{"compound": "AgCd3Ni2PtSn3", "space_group": "#6", "method": "AM05", "remark": "doubtful: it includes the strain energy of another functional's geometry", "enthalpy of mixing ΔH_mix from the Pm end members Pt2Ni2Cd3Sn3 and Ag2Ni2Cd3Sn3 [meV atom⁻¹]": 2.276}